Simulation summary

nickel monophosphide in No. 61, structure optimized with r2SCAN, axes chosen so that b > c > a; PBEsol; ballistic conductance per unit area across the (001) plane: 0.294 ×10¹⁵ S/m²; ballistic conductance per unit area across the (100) plane: 0.292 ×10¹⁵ S/m²; ballistic conductance per unit area across the (010) plane: 0.340 ×10¹⁵ S/m²; ballistic conductance per unit area across the (110) plane: 0.313 ×10¹⁵ S/m²; ballistic conductance per unit area across the (101) plane: 0.299 ×10¹⁵ S/m²; ballistic conductance per unit area across the (011) plane: 0.315 ×10¹⁵ S/m²
rutile TiO2, (100) film strained 50% of the way to the lattice of WO2, space group Pnnm; HSE06 on r2SCAN+rVV10 geometries (remark: not checked against measurements; its symmetry isn't settled); calculated VBM–CBM gap: 3.51 eV
e + HfCl3(OH) → Cl + HfCl2(OH)+ + 2e (dissociative ionization, gas phase); ωB97M-V//ωB97X-D3(BJ) (remark: not checked against measurements); thermochemical onset at 0 K: 12.62 eV
fluorinated (-111)-oriented slab of monoclinic ZrO2 with 18.0 × 10¹⁴ fluorine atoms per cm², reaction Zr* + 4 F* + 2 Ga(NMe2)3(g) → Zr vacancy + ZrF2(NMe2)2(g) + 2 GaF(NMe2)2(g) at a top Zr atom (originally bonded to already come out onto the surface, 6.4 Å from its site, and has 6 F), 1.33 nm² supercell with the surface rebuilt; rev-vdW-DF2//r2SCAN+rVV10 (remark: r2SCAN+rVV10 missed its lab check on which materials etch; the surface has many rebuilt forms, and lower ones may exist; the surface is metastable, as it has a lower form); net reaction energy per atom removed: 2.85 eV